First-principles data

Compound	Space group	Method	Result
NiSi2P3	Imm2	r²SCAN	longest center-to-vertex distance in the Si coordination polyhedron 2.271 Å
Al4B2N2As3P	P1	GW (G0W0 from r²SCAN)	computed smallest direct gap 1.110 eV; 50th-percentile optical transition energy 5.961 eV